Crystal, Case, Theory, Remark, Atoms-in-molecules (AIM) charge on Hf in the ground state [e], "Bader atomic charge q(Hf) in the core-hole final state, hole charge counted [e]"
bare monoclinic HfO2(001), "surface Hf atom (bonded to 4 O, and to 2 O of the adsorbate; 0.8 Å below the adsorbate-free surface's top heavy atom) beside reacted H2O2 (split into HO2 (on Hf) and H (on O)), coverage 0.95 per nm²", r²SCAN on r²SCAN+rVV10 geometries, "the surface is metastable, as it has a lower form; other products may be lower", 2.57, 2.71